DFT results

amorphous indium zinc oxide with an atomic In:Zn ratio of 1:1, Zn atom (bonded to 4 O; 3.33 Å from the defect) at an O vacancy holding two H (charge 0; as two H on metals; the missing O was bonded to 3 In; nearest metals In at 1.9 Å, In at 2.3 Å, In at 2.4 Å, Zn at 3.2 Å and Zn at 3.3 Å) | HSE06 on r2SCAN geometries (remark: such values missed their lab check; a learned potential made the glass; includes a lasting rearrangement of the glass) | QCC C_Q for Zn-67: 31.9 MHz
IrSi (Pnma), free-standing wire, 0.86 nm across and running along [001],, 26 atoms per repeat, as Ir13Si13 | RPBE on rescaled r2SCAN geometries (remark: this method missed its lab check on elements' work functions) | work function: 4.67 eV
homogeneous gas reaction in which YCl3 and SiH2I2 swap ligands to yield YCl2I and SiH2ClI | transition-state theory with Eckart tunneling on r2SCAN-D4//ωB97X-D3(BJ) (remark: not checked against measurements) | base-10 logarithm of the limiting high-pressure rate constant k∞ in cm³ molecule⁻¹ s⁻¹ at 100 °C: -16.4 | base-10 logarithm of the limiting high-pressure rate constant k∞ in cm³ molecule⁻¹ s⁻¹ at 200 °C: -16.1 | base-10 logarithm of the limiting high-pressure rate constant k∞ in cm³ molecule⁻¹ s⁻¹ at 300 °C: -15.9 | base-10 logarithm of the limiting high-pressure rate constant k∞ in cm³ molecule⁻¹ s⁻¹ at 400 °C: -15.7
(111) face of bare rhodium, ordered monolayer of the phosphonic acid C2H7O3P (R-PO(OH)2 → RPO3H* + ½ H2, R = ethyl), 4.02 molecules per nm², 1 per cell | BEEF-vdW on rev-vdW-DF2 geometries (remark: not checked against measurements) | grafting energy per molecule from the vapour onto the ungrafted surface (favourable when negative): -1.08 eV | Φ_bare: 5.37 eV
amorphous gallium zinc oxide with an atomic Ga:Zn ratio of 1:5, 78 O atoms, defect-free, quenched sample 5 | r2SCAN meta-GGA (remark: such values missed their lab check; a learned potential made the glass) | overall mean magnitude of the ¹⁷O NMR quadrupolar coupling C_Q: 3.09 MHz | average magnitude of C_Q(¹⁷O) for the 22 O atoms bonded to 3 metals: 4.47 MHz | average magnitude of C_Q(¹⁷O) for the 54 O atoms bonded to 4 metals: 2.54 MHz
bare TiN(100), etch step CH3Cl(g) → CH3 (on 1 Ti) + Cl (on 1 Ti) (CH3Cl breaking its C-Cl bond), 1.16 nm² cell | RPBE//r2SCAN+rVV10 (remark: not checked against measurements; its electronic state is in doubt) | energy barrier from the adsorbed state: 0.45 eV | TS energy relative to separated reactants: 0.58 eV | barrier height for the reverse reaction: 1.80 eV | overall barrier (largest rise from any state to a later one): 0.58 eV
H loss from cyclo[C(O)CCH2CH2CHCCH2CH2]* to the surface, giving cyclo[C(O)CCHCH2CHCCH2CH2]* + H*, on Pt(111) | r2SCAN+rVV10//rev-vdW-DF2 (remark: the same calculation in rev-vdW-DF2 missed its lab check) | barrier height from the adsorbed reactant to the transition state: 0.42 eV
H-covered InN(0001) surface, reaction InCH3(g) + H* → InH(CH3)* (insertion in a surface bond) at a surface In atom, H on three top atoms in four, 1.30 nm² cell | r2SCAN+rVV10 | ZPE shift of the initial-state adsorption energy (before reaction): 0.09 eV
monoclinic ZrO2 (P21/c), Cl on O's site next to interstitial H, charge -1, spin 1/2, on the O site with 3 Zr at a mean 2.09 Å, about C1 symmetry, nucleus: H with 2 Zr at 1.94 to 2.11 Å and 1 O at 2.20 Å, part of the defect, 3.52 Å from the atom with the most spin | PBEsol on HSE06 geometries | isotropic hyperfine constant a of the ¹H nucleus: -0.63 MHz | T(¹H) (A∥ = A_iso + 2T): 1.00 MHz | spin density integrated over the atom's Voronoi cell: 0.009 electrons
the gas-phase ligand exchange SnCl4 + GeH4 → SnHCl3 + GeH3Cl | transition-state theory with Eckart tunneling on PBE0-D3(BJ)//ωB97X-D3(BJ) (remark: not checked against measurements) | base-10 logarithm of the limiting high-pressure rate constant k∞ in cm³ molecule⁻¹ s⁻¹ at 100 °C: -31.3 | base-10 logarithm of the limiting high-pressure rate constant k∞ in cm³ molecule⁻¹ s⁻¹ at 200 °C: -27.3 | base-10 logarithm of the limiting high-pressure rate constant k∞ in cm³ molecule⁻¹ s⁻¹ at 300 °C: -24.7 | base-10 logarithm of the limiting high-pressure rate constant k∞ in cm³ molecule⁻¹ s⁻¹ at 400 °C: -22.8
Si-O bond-breaking step in wet etching of SiO2 (modeled by the Si(OSiH3)2F-OSiH3 cluster) by liquid water, 3 further explicit waters, in pure water, associative path | r2SCAN-D4/SMD//B3LYP-D4 (remark: this method missed its lab check) | ΔG for forming the fourth intermediate, an adduct, from the isolated reactants at 25 °C: 48.1 kJ mol⁻¹
clean Si(001)-2×1 with +1.5% in-plane biaxial strain, reaction Al (second layer) + Si (top layer) → Al (top layer) + Si (second layer) (direct exchange between the top two layers; the two bonded atoms swap places directly, with no adatom or vacancy to help), 2.44 nm² cell | rev-vdW-DF2//r2SCAN+rVV10 (remark: not checked against measurements; a bare dimer is flat rather than buckled in some state; on this stretched face a flat dimer may be lower) | E_rev‡, largest minimum-to-saddle rise: 1.82 eV
gas-phase proton-transfer reaction SnCl2F2 + HF → SnClF3 + HCl | ωB97M-V//ωB97X-D3(BJ) (remark: this method missed its lab check on activation energies) | 298 K activation enthalpy for the singlet channel measured from the separated-reactant asymptote: 49.7 kJ mol⁻¹
amorphous In-Ga-Zn oxide (In:Ga:Zn = 5:1:3), O atom (bonded to 1 Ga and 3 Zn; 2.57 Å from the defect) at interstitial H (charge -1; as H on metal; nearest metals Zn at 1.7 Å, In at 1.9 Å, Zn at 2.5 Å, Ga at 2.9 Å and In at 3.2 Å) | r2SCAN meta-GGA (remark: such values missed their lab check; a learned potential made the glass; usually not the lowest form at this charge) | ¹⁷O quadrupole coupling C_Q (eQV_zz/h): 2.34 MHz | electric-field-gradient (EFG) asymmetry η: 0.58
baddeleyite-type HfO2, Ti-for-Hf substitution next to the N interstitial, net spin 0 μB at charge +3 and 1 μB at charge +2, in a metastable form at charge +3 | DD-r2SCAN (remark: the host also self-traps holes; such barriers missed their lab check, and real ones can be far lower) | classical hole-capture energy barrier from the crossing of the configuration-coordinate curves, initial charge +2: 0.00 eV | Marcus barrier height for hole trapping at the defect with charge +2: 0.00 eV
amorphous indium zinc oxide with an atomic In:Zn ratio of 2:1, O atom (bonded to 4 In; 2.98 Å from the defect) at an O vacancy (charge 0; the missing O was bonded to 3 In; nearest metals In at 1.7 Å, In at 2.3 Å, In at 2.5 Å, In at 3.0 Å and In at 3.2 Å) | r2SCAN meta-GGA (remark: not checked against measurements; a learned potential made the glass; the structure isn't a minimum in HSE06; with the core hole its sign may differ) | initial-state O 1s core-level shift (CLS) from the mean O binding energy in the defect-free film: 0.12 eV | defect-induced initial-state shift in the O 1s binding energy of the same atom: -0.02 eV